Calculations on aniline adsorbed on α-cristobalite SiO2(101) with 4.9 Cl per nm² (coverage 0.61 per nm², intact) with r2SCAN+rVV10 yield a smallest interatomic distance between non-bonded adsorbate H and surface Cl atoms of 2.62 Å.